Calculated properties

Crystal & Symmetry & System & Theory & Remark & Result \\
\hline
cubic strontium titanate & - & W_i & G₀W₀@r2SCAN + r2SCAN relaxation energies & a lower state may be missing; spin-orbit coupling matters here, and is left out; less sure for a partly filled d or f shell; the host's gap is unsure; a doubtful quasiparticle; not converged with the cell's size; not checked against measurements & (4+/5+) charge transition level above the VBM 2.74 eV \\
gaseous GeMe & - & name: methylgermanium & ωB97X-D3(BJ) & - & Hirshfeld atomic charge of Ge 0.14 e; net Hirshfeld charge on the Me ligand -0.14 e; Hirshfeld spin population on the Ge atom 0.91; Hirshfeld spin population on the methyl ligand 0.09 \\
a-In–Ga–Zn–O with cation ratio In:Ga:Zn = 1:1:2 & - & O atom (bonded to 2 In, 1 Ga and 1 Zn; 3.76 Å from the defect) at interstitial H (charge -1; as H on metal; nearest metals Zn at 1.8 Å, In at 1.9 Å, Zn at 2.9 Å, Ga at 3.0 Å and Zn at 3.2 Å) & DFT-r2SCAN & such values missed their lab check; a learned potential made the glass; usually not the lowest form at this charge & ¹⁷O C_Q 2.95 MHz; asymmetry parameter η of the electric field gradient tensor 0.83 \\
H-transfer step from adsorbed CH3C(CH3)C(CH3)CH3 to the Ru(10-15) surface, CH3C(CH3)C(CH3)CH3* → CH3C(CH2)C(CH3)CH3* + H* & - & - & r2SCAN+rVV10//rev-vdW-DF2 & the same calculation in rev-vdW-DF2 missed its lab check & E_a from the adsorbed reactant 0.21 eV; saddle-point energy with respect to the gaseous reactant -2.10 eV \\
gas-phase dissociative ionization e⁻ + isoprene → CH3C(CH2)CCH2 + H⁺ + 2 e⁻ & - & parent molecule: 2-methyl-1,3-butadiene & PBE0-D3(BJ)//ωB97X-D3(BJ) & - & 0 K thermochemical limit for the reaction 17.71 eV \\
amorphous In-Zn oxide (In:Zn = 1:1) & - & In atom (neighbours O at 2.16, 2.22, 2.22, 2.25, 2.26 and 2.28 Å; nearest metal Zn at 2.89 Å; 4.84 Å from the defect) at an O vacancy (charge +1; the missing O was bonded to 1 In and 2 Zn; nearest metals Zn at 1.7 Å, Zn at 2.0 Å, In at 2.4 Å, In at 3.4 Å and Zn at 3.6 Å) & LAK on r2SCAN geometries & a learned potential made the glass; the structure isn't a minimum in HSE06; it may ionize in a larger cell; this form is never the stable one in HSE06 & atomic s spin population ρ_s in the PAW sphere 0.004 electrons; p-orbital spin population in the atom's PAW sphere 0.000 electrons; n_d↑ − n_d↓ in the atom's PAW sphere 0.000 electrons \\
diamond cubic silicon & - & nearest-neighbor Sn_Si–Si_i pair, charge +1, spin 1/2, about Cs symmetry, nucleus: Si with 5 Si at 2.34 to 2.45 Å, 2.44 Å from the atom with the most spin & PBEsol on HSE06 geometries & this charge is never the stable one; the isotropic part lacks core polarization & isotropic hyperfine interaction with the ²⁹Si nucleus -36.9 MHz; axial spin-dipolar term b of the ²⁹Si A-tensor (A∥ = a_iso + 2b) -2.55 MHz \\
extra Ti atom on the S side of free-standing Janus monolayer WSSe in the 2H phase & - & - & rev-vdW-DF2 & such values missed their lab check & (+/2+) charge transition level above the VBM -0.08 eV; (+/2+) charge transition level below the CBM 1.83 eV; position of the +2/+1 defect transition level relative to E_vac -5.72 eV; (0/+) charge transition level above the VBM 0.16 eV; (0/+) charge transition level below the CBM 1.59 eV; position of the +1/0 defect transition level relative to E_vac -5.48 eV \\
a 3-atom Ir cluster on Ir(111) & - & lowest form found, unreacted with the surface & r2SCAN+rVV10 & this method missed its lab check & island binding energy per atom with respect to well-separated adatoms (> 0 if bound) 0.65 eV; single-atom removal energy, referenced to an isolated adatom on the surface 1.19 eV; ΔE per atom relative to bulk metal 1.51 eV; cluster binding energy per atom with respect to atoms in vacuum (> 0 if bound) 6.07 eV \\
zinc-blende GeSi & - & O_i, ordered host, 1×10²⁰ defects per cm³ in charge state 0 & r2SCAN + T-matrix and Boltzmann transport & this method missed its lab check; the real, disordered material conducts heat much less well; rough, as an atom is too loosely held to be harmonic & average phonon-defect scattering rate at 0.5 THz 0.0027 ns⁻¹; average phonon-defect scattering rate at 1 THz 17 ns⁻¹; average phonon-defect scattering rate at 1.5 THz 1.0 ns⁻¹; average phonon-defect scattering rate at 2 THz 7.8 ns⁻¹; average phonon-defect scattering rate at 3 THz 47 ns⁻¹; average phonon-defect scattering rate at 4 THz 39 ns⁻¹ \\
bare molybdenum(110) & - & reaction MoOCl4 → MoCl4* + O*, 1.12 nm² supercell & optB88-vdW//r2SCAN+rVV10 & not checked against measurements & reaction energy to the adsorbed products relative to the separated reactants (annealed surface) -7.23 eV \\
bare TiN(100) & - & reaction MeSH → CH3S* + H* (by C-H scission, with the H going to the surface's N; MeSH = methanethiol), 1.16 nm² cell, gas at 10 Pa & transition-state theory on r2SCAN+rVV10 & this method missed its lab check on sticking probabilities; the product can fall back, so it assumes a further step that takes 1 s; with estimated vibrations & log₁₀ of the net reaction rate per surface site (s⁻¹) at 150 °C, side reactions ignored -15.0; log₁₀ of the net reaction rate per surface site (s⁻¹) at 250 °C, side reactions ignored -14.6; log₁₀ of the net reaction rate per surface site (s⁻¹) at 350 °C, side reactions ignored -14.2; log₁₀ of the net reaction rate per surface site (s⁻¹) at 450 °C, side reactions ignored -13.9 \\
a-In–Ga–Zn–O with cation ratio In:Ga:Zn = 4:2:3 & - & Zn atom (bonded to 4 O; 3.03 Å from the defect) at interstitial H (charge -1; as H on metal; nearest metals In at 2.0 Å, In at 2.0 Å, In at 2.3 Å, Zn at 3.0 Å and Zn at 3.0 Å) & HSE06 on r2SCAN geometries & such values missed their lab check; a learned potential made the glass; usually not the lowest form at this charge; includes a lasting rearrangement of the glass & ⁶⁷Zn C_Q 27.5 MHz \\
O at an interstitial site in amorphous In-Ga-Zn oxide (In:Ga:Zn = 3:1:2 at. ratio) & - & at a site where it rests at charge 0 as a peroxide ion, with O bonded to Ga at 1.95 Å, Zn at 2.38 Å, and O bonded to Zn at 1.98 Å, In at 2.40 Å, In at 2.50 Å & DFT-r2SCAN & a learned potential made the glass; not checked against measurements, and a related check on crystals missed; a single hole may be bound too weakly; one site in one model; includes a lasting rearrangement of the glass & (-/0) charge transition level below the CBM 0.34 eV; (2-/-) charge transition level below the CBM 0.84 eV; (-/0) charge transition level above the VBM 0.87 eV; (2-/-) charge transition level above the VBM 0.38 eV \\
carbon & P6_3/mmc & graphite-type structure, (0001)[2-1-10] shear, all other stress components relaxed & r2SCAN+rVV10 & not checked against measurements; so low a stress is rough, and there may be a later peak & critical engineering shear strain at the stress peak 10.5 % \\
amorphous InGaZnO4 of low density (5.24 g/cm³) & - & In atom (bonded to 5 O at 2.04 to 2.64 Å), defect-free, quenched sample 4 & r2SCAN with semicore states & such values missed their lab check, which had only other elements; a learned potential made the glass & ¹¹⁵In C_Q -280 MHz \\
HfO2(-111) (monoclinic, hydroxylated, 2.3 terminal OH nm⁻² + 2.3 bridging OH nm⁻²) & - & N atom (bonded to 2 C and Zr; one of 2 alike) of intact adsorbed Zr(NMe2)4, coverage = 0.76/nm2 & r2SCAN+rVV10 & at best metastable, as a reacted form is lower & d_min(N–C) 1.44 Å; longest N–C bond 1.45 Å; bond length d(N-Zr) 2.07 Å; height along the surface normal, measured from the adsorbate-free slab's topmost heavy atom 3.1 Å \\
single W atom on freestanding monolayer h-BN with a single B vacancy whose 3 rim atoms are exchanged for O & - & adsorption geometry, 71-atom sheet under periodic boundary conditions & HSE06+rVV10 on r2SCAN+rVV10 geometries & - & E_HOMO − E_vac (atom side) -4.21 eV; LUMO energy relative to the vacuum level on the atom's side -2.08 eV \\
vacant O site near the boundary between non-crystalline Al2O3 and non-crystalline SiO2 & - & d = 3.7 Å from interface 1 into a-Al2O3, local coordination 3 × Al & DFT-HSE06 & one site in one model; includes a wider rearrangement of the stack; not converged with the cell's size; a lower structure may be missing; this method missed its lab check & Fermi level above the amorphous Al2O3 VBM at which charge states +2 and 0 have equal formation energy 3.47 eV; (+2/0) charge transition level below the CBM of amorphous Al2O3 1.97 eV; Fermi level above the amorphous SiO2 VBM at which charge states +2 and 0 have equal formation energy 3.99 eV; (+2/0) charge transition level below the CBM of amorphous SiO2 3.49 eV \\
clean InN (10-10) & - & reaction Ga (adatom) + In (top layer) → Ga (top layer) + In (adatom) (incorporation of an adatom), 1.61 nm² surface cell & HSE06-D3(BJ)//r2SCAN+rVV10 & not checked against measurements; its electronic state is in doubt & incorporation energy (negative if favorable) -1.18 eV \\
gaseous Mg(NH2)(OiPr) & - & name: amido(isopropoxo)magnesium & ωB97M-V//ωB97X-D3(BJ) & not checked against measurements & ionisation energy (vertical) 8.90 eV; adiabatic ionisation potential (AIP) 8.63 eV; AEA 0.21 eV; vertical detachment energy (VDE) of the anion 0.82 eV \\
amorphous Ta36Si14N50 with one Ta atom replaced by Re & - & site-averaged & PBEsol on r2SCAN geometries & not checked against measurements; a learned potential made the glass; only 1 site gave a value & site-substitution energy against elemental bulk Re and Ta 1.23 eV \\
bare C54-TiSi2(001) & - & reaction Hf(NMe2)4 → Hf(NMe2)3* + NMe2* (Hf(NMe2)4 = tetrakis(dimethylamido)hafnium) at a full inhibitor layer of 3-hexyne (bound by hexyne → C6H9* + H*; 2.6 per nm²), 1.57 nm² cell & optB88-vdW//r2SCAN+rVV10 & not checked against measurements; the slab has a lower form & transition-state energy relative to the separated reactants 1.73 eV; E_TS − E_IS, with the adsorbed state as initial state (IS) 2.57 eV; increase in TS energy caused by the inhibitor, relative to the uninhibited surface, each at its best site 4.44 eV; final-state energy with products adsorbed, relative to reactants at infinite separation 1.43 eV \\
surface of dried amorphous SiO2, with exposed Si atoms under strain and 1.4 free OH per square nanometre & - & C atom (in CH3; bonded to 3 H, and to Si of the surface) of reacted AlMe3 (split into C2H6Al (on O) and CH3 (on Si)), coverage = 0.69/nm2 & PBEsol ΔSCF on r2SCAN+rVV10 geometries & its lab check passed, but had no case like this; one small patch, and a learned potential made the glass; the surface is metastable, as it has a lower form; other products may be lower & C 1s core ionization energy (relative to the vacuum level of the surface with no adsorbate, calibrated using one experimental peak) 290.46 eV \\